Simulation summary

TASK gives interstitial H near the interface of SiO2 on Si0.75Ge0.25(110) strained to Si (0.6 Å into the Si0.75Ge0.25 from interface 2, bonded to 1 O at charge +1, bonded to 1 Si at charge -1) (remark: one site in one model; a metastable level in HSE06; the same calculation in HSE06 missed its lab check) a trap energy ET − EV for the 0/-1 transition, with respect to the Si0.75Ge0.25 valence band of 0.04 eV.
HSE06 gives a near-interface Si dangling bond (Ge, O and Si back bonds) with extra S in HfO2/SiO2/Si0.75Ge0.25(001) (Si0.75Ge0.25 strained to Si) (0.6 Å into the Si0.75Ge0.25 from interface 1, its upper (001) face against SiO2) (remark: one site in one model; a lower structure may be missing; the passivant also bonds to other atoms; the defect moves or rebonds away from this site; this method missed its lab check) a trap energy ET − EV for the +1/-1 transition, with respect to the Si0.75Ge0.25 valence band of 0.32 eV.
HISS predicts that interstitial H near the interface of pseudomorphic Si0.75Ge0.25 on Si(001) (1.3 Å into the Si from interface 1, bonded to 2 Si at charge +1, bonded to 1 Si at charge -1) (remark: one site in one model; a metastable level in HSE06; the same calculation in HSE06 missed its lab check) has a trap energy ET − EV for the +1/0 transition, with respect to the Si0.75Ge0.25 valence band of 0.90 eV and a trap energy ET − EV for the 0/-1 transition, with respect to the Si0.75Ge0.25 valence band of 0.64 eV.